A surface Al atom (bonded to 5 O; 1.4 Å below the adsorbate-free surface's top heavy atom; one of 2 alike) beside reacted TaBr5 (turned into Br5HOTa (with OH from the slab, with no bond to the surface)) on hydroxylated α-Al$_2$O$_3$ (0001) facet with bridge-bonded OH at a surface concentration of 15.3/nm² (coverage = 0.73/nm2) was studied in r2SCAN ΔSCF on r2SCAN+rVV10 geometries (remark: its lab check passed, but had no case like this; other products may be lower), where its ΔBE(Al 2p3/2) vs. the substrate peak equals 0.42 eV, its initial-state Al 2p3/2 chemical shift referenced to the substrate signal equals 0.30 eV and its final-state relaxation term in BE(Al 2p3/2) − BE(substrate Al 2p3/2) equals 0.12 eV.